Computed values

Calculations on a Ni2AgAl3(1 1 0) slab in P4/mmm (8.1 Å thick film) with hybrid DFT (HSE06) yield a density of states within about 0.2 eV of the Fermi energy of 0.345 states/eV per atom.
With DFT (LDA), we obtain for a Ca2Bi3(1 1 0) slab in C2/m (12.0 Å thick film) a density of states within about 0.2 eV of the Fermi energy of 0.519 states/eV per atom.
With mBEEF, we obtain for a nanosheet of Ti2SbTe2 in R-3m (thickness 1 layer) a density of states within about 0.2 eV of the Fermi energy of 0.562 states/eV per atom.
With WC, we obtain for Ag2AuIn in P3m1 (remark: doubtful) a density of states within about 0.2 eV of the Fermi energy of 0.258 states/eV per atom and a Fermi velocity averaged over the Fermi surface of 11.42 10⁵ m/s.
Calculations on an ordered PdGe0.5Si0.5(1 1 0) slab in P4mm (19.3 Å thick film) with r2SCAN+rVV10 yield a density of states within about 0.2 eV of the Fermi energy of 0.230 states/eV per atom.
Calculations on a LaRhPdP2(1 0 0) slab in P4/nmm (8.4 Å thick film) with DFT (r2SCAN) yield a density of states within about 0.2 eV of the Fermi energy of 0.562 states/eV per atom.
With DFT (PBEsol), we obtain for a (100) thin film of ordered Hf0.5Ti0.5C (approximately 10 Å thick, {110} in cubic notation, with molybdenum replacing the outermost titanium) a density of states within about 0.2 eV of the Fermi energy of 0.448 states/eV per atom.
With DFT (r2SCAN), we obtain for a Zr6MoRh(1 0 0) slab in I4/mmm (9.3 Å thick film) a density of states within about 0.2 eV of the Fermi energy of 1.093 states/eV per atom.
Calculations on SrPdP in P-6m2 with BLYP yield a density of states within about 0.2 eV of the Fermi energy of 0.468 states/eV per atom and a Fermi velocity averaged over the Fermi surface of 5.748 10⁵ m/s.
With TM, we obtain for ordered Ba1.5Ca0.5Mg in P4/mmm a density of states within about 0.2 eV of the Fermi energy of 1.152 states/eV per atom.
With hybrid DFT (HSE06), we obtain for a (100) thin film of PdGa3 (approximately 8 Å thick) (remark: doubtful) a density of states within about 0.2 eV of the Fermi energy of 0.271 states/eV per atom.